Computed values

PbLuCuSe₃ in #62 was studied in HSE06 hybrid DFT, where its calculated least direct gap equals 2.19 eV, its calculated band gap with spin-orbit coupling equals 1.59 eV, its density equals 7.94 g/cm³ and its energy above competing phases equals -1 meV/atom. Experiment gives PbLuCuSe3 (orthorhombic) a density of 8.09 g/cm³ (calculated from X-ray cell). AlSi₃C₃N in #160 was studied in HSE06 hybrid DFT, where its calculated least direct gap equals 3.35 eV, its density equals 3.24 g/cm³ and its energy above competing phases equals 34 meV/atom.